DFT results

formula; symmetry; theory; calculated energy gap [eV]
FrEuCl3; I4/mcm, #140; HSE06; 2.93
K3PaSi2O8; P-3m1; HSE06; 4.31
C10H14CdN4O4; P-1; HSE06; 5.99
Sc2Si9B36C; Cm; HSE06; 1.40
MnTe2; R-3m; HSE06; 0.00
InSeI; P3m1; HSE06; 2.14
Ru3S8; R-3; HSE06; 0.00
Lu2MoO6; I41/acd, #142; HSE06; 3.47